Computed values

PBEsol gives a Mo-on-Ni substitution in cubic AlNi (Pm3̄m, no. 221) (remark: not checked against measurements) a formation energy relative to that of Mo's most stable site (extreme Ni-rich limit, where a native defect costs no energy) of 0.78 eV, a formation energy relative to that of Mo's most stable site (extreme Al-rich limit, where a native defect costs no energy) of 0.00 eV and a formation energy relative to that of Mo's most stable site (chemical potentials midway between their two extremes) of 0.00 eV.
RPBE gives a Mo-on-Co substitution in cubic CoSi (P2₁3, no. 198) (remark: not checked against measurements) a formation energy relative to that of Mo's most stable site (extreme Co-rich limit, where a native defect costs no energy) of 1.44 eV, a formation energy relative to that of Mo's most stable site (extreme Si-rich limit, where a native defect costs no energy) of 0.00 eV and a formation energy relative to that of Mo's most stable site (chemical potentials midway between their two extremes) of 0.00 eV.